Simulation summary

We ran HISS on a Ca-on-Si substitution (CaSi) in 4H-SiC (quasi-cubic Si site, spin moment 1 μB in charge state +1 and 2 μB in charge state 0) (remark: the spin is unsure; may be a broken-symmetry spin state; such barriers missed their lab check, and real ones can be far lower) and found that its Marcus capture barrier (hole capture at charge 0) is 0.09 eV. We ran HISS on As on Hf's site in monoclinic HfO2 (P21/c) (net spin 0 μB at charge +1 and 1 μB at charge 0) (remark: one charge is never the lowest (negative U); such barriers missed their lab check, and real ones can be far lower) and found that its Marcus capture barrier (electron capture at charge +1) is 0.05 eV. When substitutional Au (AuSi) in Si-I (μ_tot(q = 0) = 1 μB, μ_tot(q = -1) = 0 μB) is calculated with DD-r²SCAN (remark: the spin is unsure; the carrier changes its orbital on the way; such barriers missed their lab check, and real ones can be far lower), the Marcus capture barrier (electron capture at charge 0) is 0.35 eV and the Marcus capture barrier (hole capture at charge -1) is 0.51 eV. When Cd on Si's site in zinc-blende SiGe (F-43m) (an ordered alloy, net spin 1 μB at charge -1 and 0 μB at charge -2) is calculated with DD-r²SCAN (remark: such barriers missed their lab check, and real ones can be far lower), the Marcus capture barrier (electron capture at charge -1) is 0.47 eV and the Marcus capture barrier (hole capture at charge -2) is 0.47 eV. We ran DD-r²SCAN on Ga on Si's site next to interstitial H in alpha-quartz SiO2 (P3221) (net spin 1 μB at charge +1 and 0 μB at charge 0) (remark: such barriers missed their lab check, and real ones can be far lower) and found that its Marcus capture barrier (hole capture at charge 0) is 0.01 eV. We ran HISS on a Rh-on-Zr substitution (RhZr) in monoclinic ZrO2 (P21/c) (μ_tot(q = 0) = 1 μB, μ_tot(q = -1) = 0 μB) (remark: the host also self-traps holes; such barriers missed their lab check, and real ones can be far lower) and found that its Marcus capture barrier (hole capture at charge -1) is 0.46 eV. When interstitial C (C_i) in wurtzite AlN (μ_tot(q = +4) = 0 μB, μ_tot(q = +3) = 1 μB) is calculated with DFT-r2SCAN (remark: one charge is never the lowest (negative U); the same atoms are lower as another defect; an unsure charge correction; other motions may carry the capture; such barriers missed their lab check, and real ones can be far lower), the Marcus capture barrier (electron capture at charge +4) is 1.79 eV. When a Rh-on-Al substitution (RhAl) in sapphire (Al2O3) (μ_tot(q = +2) = 2 μB, μ_tot(q = +1) = 1 μB) is calculated with DFT-r2SCAN (remark: from an extrapolated curve; such barriers missed their lab check, and real ones can be far lower), the Marcus capture barrier (hole capture at charge +1) is 0.18 eV.